| formula | symmetry | case | functional | remark | result |
|---|---|---|---|---|---|
| monoclinic AsSbSnZn | No. 9 | V<sub>Sb</sub> center, in the growth that favours it most | r²SCAN+rVV10 with HSE06 band edges | - | formation energy (charge +1, Fermi level at VBM) 1.75 eV; formation energy (charge 0, Fermi level at VBM) 1.60 eV; formation energy (charge -1, Fermi level at VBM) 1.73 eV |
| corundum (Al<sub>2</sub>O<sub>3</sub>) | - | C<sub>Al</sub>-Mg<sub>Al</sub> pair | HSE06 hybrid DFT | C_Al–Mg_Al(-4) has rearranged away from the named sites; the host may rearrange around C_Al–Mg_Al(-4); C_Al–Mg_Al(-4) may not be converged; another spin is within 0.1 eV | μ<sub>spin</sub>(q = -4) 0 μ_B |
| rhombohedral In<sub>6</sub>O<sub>12</sub>W | No. 148 | In<sub>i</sub> center | HSE06 hybrid DFT | further charges may be stable | (3+/2+) defect level above the top of the valence band 3.39 eV; (3+/2+) defect level below the bottom of the conduction band 0.37 eV |
| orthorhombic F<sub>3</sub>OV | No. 36 | - | r²SCAN+rVV10 | - | formation enthalpy -2.9 eV per atom |
| tetragonal La<sub>5</sub>Te<sub>4</sub>Zn (100) | No. 87 | terminated by LaTe over LaZn | r²SCAN+rVV10 | - | work function 3.0 eV |
| InP | - | C<sub>P</sub>-V<sub>P</sub> pair | HSE06 hybrid DFT | - | μ<sub>spin</sub>(q = +2) 0 μ_B; μ<sub>spin</sub>(q = 0) 0 μ_B |
| Na2PtSe2 | Cmc21 | As on Se's site, site 4a at 0 0.22 0.5 | r²SCAN with HSE06 band edges | further charges may be stable | 0–0 transition energy for hole capture starting from charge state -1 1.06 eV; E<sub>rel</sub> (h⁺ capture at q = -1) 0.28 eV; average phonon energy for hole capture in charge state -1 20 meV; lower-bound Huang-Rhys factor for capture of a hole by the defect with charge -1 13.8; classical activation barrier to radiationless hole capture at a centre of charge -1 0.55 eV; emission peak energy for radiative hole capture in charge state -1 0.78 eV |
| monoclinic AgInMg<sub>2</sub>Se<sub>4</sub> (001) | No. 8 | terminated by Se over In, from the bulk band edges | r²SCAN+rVV10 | - | electron affinity χ 4.2 eV |
| tetragonal AgInS<sub>2</sub> | - | self-trapped electron polaron | r2SCAN meta-GGA | no self-trapped carrier was found | E<sub>ST</sub> 0.00 eV |
| Cu<sub>3</sub>Sb<sub>0.875</sub>As<sub>0.125</sub>S<sub>4</sub> | No. 121 | randomly mixed alloy | HSE06 hybrid DFT | The semilocal gap was 0.15 eV narrower at other k-points than at the end members' valleys, so the gap is too wide by about that | E<sub>c</sub>(k) − E<sub>VBM</sub> at zone-boundary k = (0.5, 0.5, 0) 0.49 eV; E<sub>c</sub>(k) − E<sub>VBM</sub> at zone-boundary k = (0.5, 0.5, 0.5) 0.72 eV |
| BaInP | Pnma | (101) surface, ending in Ba (out of BaP) over P (out of BaP) and Ba | r²SCAN+rVV10 | - | direction-averaged surface stress (tensile positive) 0.7 N/m |
| monoclinic BiBrCdS<sub>2</sub> | No. 12 | S<sub>Br</sub> center, in the growth that favours it most | r²SCAN with HSE06 band edges | - | defect formation energy E^f for a mid-gap Fermi level 0.74 eV |
| tetragonal Co<sub>2</sub>Si<sub>3</sub> (001) | No. 116 | terminated by a half layer of CoSi<sub>2</sub> over Co | r2SCAN meta-GGA | - | outward relaxation of surface Si atoms relative to the slab center 0.01 Å; outward relaxation of surface Co atoms relative to the slab center -0.53 Å |
| hexagonal CuMg<sub>3</sub>PtRhY<sub>3</sub> (0001) | No. 174 | terminated by Y<sub>3</sub>Cu over Mg<sub>3</sub>RhPt | r2SCAN meta-GGA | - | work function 3.1 eV |
| c-In<sub>2</sub>O<sub>3</sub> | - | Zr<sub>In</sub>-V<sub>In</sub> pair | PBE0 | Zr_In–v_In(+2) can rearrange into a lower defect; the host may rearrange around Zr_In–v_In(+2); the host may rearrange around v_In(+1) | pairing energy (Zr<sub>In</sub><sup>+</sup> + V<sub>In</sub><sup>+</sup> → (Zr<sub>In</sub>–V<sub>In</sub>)<sup>2+</sup>, positive if bound) 0.23 eV |
| N<sub>2</sub>OSi<sub>2</sub> | - | Al<sub>i</sub> diffusion, orthorhombic, q=+3 | CCSD(T) embedded in RPA+ | this method missed its lab check | migration barrier along [0 0 1] 0.81 eV |
| Sr3Ge2B6O16 | P-1 | (001) surface, ending in half a plane of O over GeO, half a plane of O and BO, from the bulk band edges | HSE06 hybrid DFT | - | electron affinity χ 4.7 eV |
| orthorhombic BaCuO<sub>2</sub> (110) | No. 63 | terminated by Ba over O | r2SCAN meta-GGA | - | local magnetic moment of the topmost Cu atoms 0.56 μ_B |
| hexagonal Ba<sub>3</sub>CrN<sub>3</sub> | No. 176 | neutral V<sub>Cr</sub> center, Cr-rich | r2SCAN meta-GGA | - | formation energy before geometry optimization 8.03 eV |
| tetragonal Ba<sub>3</sub>ClInSe<sub>4</sub> (112) | No. 140 | terminated by a half layer of In<sub>2</sub>Cl<sub>2</sub> over Se | r²SCAN+rVV10 | - | outward relaxation of surface Cl atoms relative to the slab center -0.35 Å; outward relaxation of surface In atoms relative to the slab center -0.74 Å |
| triclinic Ag<sub>2</sub>GaS<sub>4</sub>Y | No. 1 | Mg<sub>Ga</sub> center, site 1a at 0.43 0.55 0.52, in the growth that favours it most | r²SCAN with HSE06 band edges | further charges may be stable | defect formation energy E^f for a mid-gap Fermi level -0.66 eV |
| BaZn2Si2O7 | Cmcm | P on Si's site, in the growth that favours it most | r²SCAN with HSE06 band edges | - | formation energy (charge +1, Fermi level at VBM) -2.72 eV; formation energy (charge -1, Fermi level at VBM) 7.05 eV |
| tetragonal CrFe<sub>6</sub>Ge (101) | No. 123 | terminated by a half layer of Fe over 2 Fe and 2 Fe | r2SCAN meta-GGA | - | work function 4.0 eV |
| hexagonal AuInTb (10-10) | No. 189 | terminated by AuInTb over In | r2SCAN meta-GGA | - | work function 4.0 eV |